Simulation summary

With PET-OMat-S (machine-learned potential), we obtain for Te_{As} in B2NAs (P-4m2, #115) (1 in every 8 substituted) a ΔE_sub of 3.16 eV.
Calculations on Si_{Al} (site 2 of 4) in AgAl (Pm, #6) (1 in every 16 substituted) with MACE-MPA-0 (machine-learned potential) yield a ΔE_sub of 0.58 eV.
With GGA-PBEsol, we obtain for Ag substituting for Rh in LiRh2As (Fm-3m) (1 in 16) a ΔE_sub of 1.89 eV.
Calculations on Br_{Se} in a sheet of GaSe (1 in every 18 substituted) with GGA-PBE yield a ΔE_sub of 1.14 eV.
With r²SCAN, we obtain for In_{Si} in LiRh2Si2 (P4/mbm, #127) (1 in every 12 substituted) a ΔE_sub of 0.97 eV.
With GGA-PBEsol, we obtain for Sc_{Hf} in ordered Hf0.25Zr0.75 (P63/mmc, #194) (1 in every 6 substituted) a ΔE_sub of -0.18 eV.
Calculations on As substituting for Te in a sheet of TiPtSe3Te (1 in 6) with GGA-PBEsol yield a ΔE_sub of 0.60 eV.
Calculations on O_{N} (next to 6 In) in ScInAlN3 (P-3m1, #164) (1 in every 24 substituted) with GGA-PBE yield a ΔE_sub of -2.50 eV.
With r2SCAN+rVV10, we obtain for Bi substituting for Ta in TaW2MoN4 (P-3m1) (1 in 4) (remark: doubtful: it includes the strain energy of another functional's geometry) a ΔE_sub of 6.45 eV.
With PET-OMAD-S (machine-learned potential), we obtain for Cl_{S} in ordered W0.25Mo0.75S0.25Te1.75 (Pm, #6) (1 in every 4 substituted) (remark: doubtful: it includes the strain energy of another functional's geometry) a ΔE_sub of 0.48 eV.
Calculations on C_{N} (site 6 of 8) in ordered Si0.5Ge2.5N4 (Cc, #9) (1 in every 16 substituted) with GGA-PBEsol yield a ΔE_sub of 3.11 eV.
Calculations on Ta_{Cr} in CrSi2 (I4/mmm, #139) (1 in every 9 substituted) with r²SCAN (remark: doubtful: it includes the strain energy of another functional's geometry) yield a ΔE_sub of 0.68 eV.
Calculations on Ti_{Sc} in ScNbCo2Sb2 (R3m, #160) (1 in every 4 substituted) with rev-vdW-DF2 (remark: doubtful: it includes the strain energy of another functional's geometry) yield a ΔE_sub of 1.17 eV.
With PET-OMat-S (machine-learned potential), we obtain for Au_{Cd} in SrCd2PAs (P4mm, #99) (1 in every 12 substituted) a ΔE_sub of 0.19 eV.
With GGA-PBE, we obtain for Au substituting for Zn in Cd2ZnS2Se (P3m1) (1 in 4) a ΔE_sub of 2.18 eV.
With GGA-PBE, we obtain for Zr_{Y} (site 2 of 2) in LaY2ScO6 (R3, #146) (1 in every 6 substituted) a ΔE_sub of 1.63 eV.
With DFT-LDA, we obtain for Sn_{Al} (site 3 of 3) in ordered Ga0.625Al0.375Se (P3m1, #156) (1 in every 9 substituted) (remark: doubtful: it includes the strain energy of another functional's geometry) a ΔE_sub of 1.96 eV.
Calculations on Sn_{Al} (site 1 of 2) in InAl2As3 (P3m1, #156) (-1% equibiaxial strain in (0001) ∥ cubic {111}, replacing 1 in every 8) with LAK (remark: doubtful: it includes the strain energy of another functional's geometry) yield a ΔE_sub of 2.18 eV.
With PET-OMat-S (machine-learned potential), we obtain for Co_{Cu} in AlCu (P4/mmm, #123) (+1.5% (001) epitaxial strain, dopant fraction 1/16) a ΔE_sub of -1.15 eV.
With MS2, we obtain for Hg_{Al} in ordered Al0.25In0.75P (P-43m, #215) (1 in every 4 substituted) (remark: doubtful: it includes the strain energy of another functional's geometry) a ΔE_sub of 2.71 eV.
With r²SCAN, we obtain for Sb_{Ge} in YAl2Ge2 (P-3m1, #164) (1 in every 12 substituted) a ΔE_sub of 0.81 eV.
Calculations on P_{S} in AsSbSTe2 (R3m, #160) (1 in every 7 substituted) with GGA-PBEsol yield a ΔE_sub of 0.61 eV.
With DFT-LDA, we obtain for Zn_{Al} (next to 8 Al and 4 Ti) in TiGaAl (I-4m2, #119) (1 in every 8 substituted) (remark: doubtful: it includes the strain energy of another functional's geometry) a ΔE_sub of 0.16 eV.
Calculations on Zn_{Ga} in SrLaGaO4 (I4mm, #107) (1 in every 5 substituted) with SevenNet-0 (machine-learned potential) yield a ΔE_sub of 1.99 eV.
Calculations on Fe_{W} (site 1 of 2) in W2MoVS8 (Pmm2, #25) (1 in every 4 substituted) with DFT-LDA yield a ΔE_sub of 2.46 eV.
Calculations on Hg_{Tl} in L12 LaTl3 (1 in every 24 substituted) with vdW-DF-cx (remark: doubtful: it includes the strain energy of another functional's geometry) yield a ΔE_sub of -0.24 eV.
Calculations on P substituting for Se in Cd2SeTe (R3m) (1 in 7) with vdW-DF-cx yield a ΔE_sub of 1.59 eV.
With MACE-MPA-0 (machine-learned potential), we obtain for S substituting for Ge in SiGe (Imm2) (1 in 16) a ΔE_sub of 0.34 eV.
With GGA-PBEsol, we obtain for Pb_{Sb} (site 1 of 3) in a sheet of BiSb3Se2Te4 (1 in every 6 substituted) (remark: doubtful) a ΔE_sub of 0.22 eV.
With PBEsol+D3(BJ), we obtain for O_{N} (site 1 of 2) in beta-Si3N4 (1 in every 16 substituted) (remark: doubtful: it includes the strain energy of another functional's geometry) a ΔE_sub of 1.23 eV.
With GGA-PBE, we obtain for S_{N} (site 2 of 3) in B2NP (Cm, #8) (1 in every 6 substituted) a ΔE_sub of 2.18 eV.
With PET-OMat-S (machine-learned potential), we obtain for Hf_{Ta} in TaW2Si6 (C2/m, #12) (1 in every 5 substituted) a ΔE_sub of 0.38 eV.